Simulation summary

crystal; space group; case; method; result
Cs3SnTe3; C2/c, monoclinic; -; HSE06; "calculated smallest direct band-gap energy Eg,dir 1.87 eV; calculated energy gap including spin-orbit interaction 1.78 eV"
Gd2SCl4; C2/c, monoclinic; -; r2SCAN+U, at the ground state's structure; estimated depth of the Ce³⁺ 5d level below the conduction band edge 0.44 eV
Co2TiGe (110) surface; Fm-3m, cubic; -; r²SCAN; "energy of hydrogen adsorption with the regularized-restored SCAN (r²SCAN) functional -0.97 eV; energy of oxygen adsorption with the regularized-restored SCAN (r²SCAN) functional -1.96 eV; r2SCAN-calculated ΔΔE_ads(H − O) 1.00 eV"
Sc3MgO; Pm-3m, cubic; -; r2SCAN+rVV10; compression modulus 92 GPa
CuPt2Se4; P2/m, monoclinic; -; r2SCAN+rVV10; compression modulus 91 GPa
NdNiGa2; Cmmm, orthorhombic; -; r²SCAN; formation enthalpy -0.69 eV/atom
Ca3Ta2O8; I41/a, tetragonal; -; derived from the study of a defect (r2SCAN, against HSE06's band edges), and from the study of self-trapping (r2SCAN, with the carrier's self-interaction removed); energy cost of replacing a hole with a proton -1.38 eV
Ca2Zn3Ge; Pmc21, orthorhombic; -; r2SCAN+rVV10; "mass density 4.79 g cm⁻³; energy above the convex hull of competing phases 14 meV atom⁻¹; atomisation energy per atom 2.71 eV/atom; Fermi-level density of states 0.32 per eV per atom"
ScMn6Sn6 (0001) surface; P6/mmm, hexagonal; -; RPBE; "RPBE-calculated hydrogen adsorption energy ΔE_H* -0.55 eV; RPBE-calculated nitrogen adsorption energy ΔE_N* -0.58 eV; ΔE_H* − ΔE_N* (RPBE) 0.025 eV"
CsDySiS4; P212121, orthorhombic; -; r²SCAN; "shear modulus 14 GPa; Young's modulus E 36 GPa"
Sr7PbTa16O48; Cm; (010) surface; r²SCAN; surface formation energy 1.27 J m-2
CsYZnTe3; Cmcm; neutral Zn vacancy, Zn-rich; r²SCAN; E_f 2.40 eV
CsZnF4; C2/c, monoclinic; -; r²SCAN; atomic volume 16.3 Å³ per atom
Pb2CdTeO6 (100) surface; P21/c, monoclinic; -; r2SCAN+rVV10; surface formation energy 0.90 J m-2
Ba3MgTa2O9; P-3m1; -; r2SCAN+U, scaled to measurement; r²SCAN+U emission energy Eem of Mn²⁺ 1.77 eV
CuHgSe2; I-42d, tetragonal; -; HSE06+D3; calculated band gap 0.00 eV